Simulation summary

the pre-reactive complex for gas-phase ligand exchange between IrCl3 and AlH(CH3)2 to form IrHCl2 and Al(CH3)2Cl (triplet electronic state) was studied in ωB97M-V//ωB97X-D3(BJ) (remark: not checked against measurements; strong spin-orbit coupling is left out), where its H(298 K) − ΣH(free reactants, 298 K) equals -175.6 kJ mol⁻¹. Within GGA-PBEsol, the band of the antisymmetric N-H stretch of hydrogen-bonded NH2 bonded to Si (one mode per cell) at the reacting site after the step N-H* + Si(nPr)(OMe)3 → N-Si(nPr)(OMe)2* + MeOH on NH2/NH-terminated β-Si3N4(0001) (6.0 NH2 nm⁻², 6.0 NH nm⁻²) (cell covering 1.5 square nanometres) (remark: such values missed their lab check in r2SCAN+rVV10; the product may have lower forms) is found to have a ν̃_harm of 3474 1/cm. Within HSE06 at r2SCAN's lattice, N on the P site next to a vacancy on the P sublattice in gallium(III) phosphide (charge +3, Cs symmetry, local vibrational mode: the 3rd highest of 3) is found to have a harmonic vibrational frequency (64-site supercell, single k-point) of 429 1/cm. the intermediate in the aqueous cleavage of the Si-O bond of Si(CH2CH2CF3)(CH3)2-OSiH3 (a cluster model of a silylated oxide or low-k film) by HF2⁻ (3 further explicit waters, etchant at 1 mol/L, associative path; at this point: adduct) was studied in ωB97M-V/SMD//B3LYP-D4, where its Wiberg bond index of the Si–O bond to the leaving group equals 0.41, its partial charge on the central Si from IAO population analysis equals 1.54 e, its q_IAO(leaving O) equals -0.97 e and its Si-F WBO (newly formed bond) equals 0.35.